Calculated properties

[DFT-PBEsol] PtCo3Si4 (space group Amm2), +2.25% [100]/[001] shear strain: density of states N(E) averaged over approximately EF ± 0.2 eV = 0.588 states/eV per atom, spin polarization P close to the Fermi level = -29.45 %, highest spin moment of any atom = 0.443 μ_B, strain energy = 2.256 meV per atom, shear stress τ = 2.734 GPa
[revPBE] BaRh2P2 (space group I4/mmm): density of states N(E) averaged over approximately EF ± 0.2 eV = 0.762 states/eV per atom
[PBE+D3(BJ)] TaAlF5 (space group Immm), +4.5% isotropic strain within the (001) plane: density of states N(E) averaged over approximately EF ± 0.2 eV = 0.999 states/eV per atom, strain energy = 19.89 meV per atom, mean in-plane stress σ∥ (positive = tensile) = 4.708 GPa
[DFT (LDA)] CuSnO2 (space group P4mm), +4.5% strain applied along the [001] axis: density of states N(E) averaged over approximately EF ± 0.2 eV = 0.408 states/eV per atom, mean Fermi velocity ⟨vF⟩ = 3.391 10⁵ m/s